We ran DFT (r2SCAN) on trigonal Mg3Br5F [P31m] and found that its density is 3.43 g/cm³, its energy above competing phases is 64 meV/atom and its cohesive energy is 3.41 eV/atom.